Computed values

monoclinic Cs₃RbNp₂Te₆ (#12) | DFT-HSE06 | calculated smallest direct band-gap energy Eg,dir 1.02 eV
FrAsBrF3 (C2/m) | r²SCAN shifted to the HSE06 gap | long-wavelength index of refraction 1.72 | ε∞ 2.94 | index of refraction n for 589 nm light 1.75 | optical birefringence (λ → ∞) 0.126 | optical birefringence at 589 nm 0.147 | Abbe number 28
hexagonal Sr₂AuGa₃ (#187) | DFT-r2SCAN | reflectance dip wavelength 720 nm | reflectance at the dip 42 %
orthorhombic Sc₃Cu₄Sn₂Si₂ (#71) | DFT-r2SCAN | resistivity–mean free path product along the worst axis 50.3 ×10⁻¹⁶ Ω m²
hexagonal NiPt₅ (#189) | DFT-r2SCAN | partial DOS of Ni 3d states at EF per eV and Ni atom 1.29 | partial DOS of Pt 5d states at EF per eV and Pt atom 1.00
tetragonal Gd₂Pt₄ZnSi₃ (#115) | DFT-r2SCAN | magnetization M 0.00 μB/atom
triclinic C₉H₁₈N₄O₆ (#1) | r²SCAN+rVV10 | ΔE(VB1–VB2) 0.06 eV
hexagonal Rb₆MgS₄ (#186) | r²SCAN+rVV10 | density of states effective mass for electrons 0.45 m_0 | effective density of states at the conduction band edge at room temperature 7.6e+18 cm^-3 | energy separation to the next conduction band 1.13 eV | effective mass of holes 2.4 m_0 | mdh* 2.2 m_0 | effective DOS Nv (T = 300 K) 8e+19 cm^-3
hexagonal CaLaCo₄Si₂ (#187) | DFT-r2SCAN | lanthanum 5d occupation number per atom 2.2 | lanthanum 5d band centre (filled states only, Fermi level at zero) -2.29 eV | lanthanum 4f occupation number per atom 0.2 | lanthanum 4f band centre (filled states only, Fermi level at zero) -1.95 eV | cobalt 3d occupation number per atom 7.8 | cobalt 3d band centre (filled states only, Fermi level at zero) -2.79 eV
Ac2CrTeO8 (P-1) | DFT-r2SCAN | average atomic basin volume of chromium from Bader analysis 6.9 Å3 | average atomic basin volume of actinium from Bader analysis 22.1 Å3 | average atomic basin volume of tellurium from Bader analysis 8.8 Å3 | average atomic basin volume of oxygen from Bader analysis 14.8 Å3
triclinic C₁₉H₁₄FN₃O₃ (#2) | DFT-HSE06 | calculated Eg 3.49 eV
rhombohedral Li₂TlCeBr₆ (#146) | DFT-HSE06 | max abs(m) in Ce atomic spheres 0.99 μ_B